Calculations on NbMg4SbAs6 (No. 8) with PET-MAD-S 1.6+D3(BJ) (machine-learned potential) yield an elastic Debye temperature of 204.8 K. Calculations on Sr2CaLaTe4 (P2/m) with r²SCAN yield an elastic Debye temperature of 221.7 K.